MACE-MPA-0 (machine-learned potential) gives In3AlSbP3 (Pmm2) (on the lattice of In3AlAsP3) a lowest optical phonon at the zone centre (negative if imaginary) of 58.47 cm⁻¹. PET-OMAD-S (machine-learned potential) gives In4Al2PAs5 (P3m1) a volume of 25.9 Å³ per atom.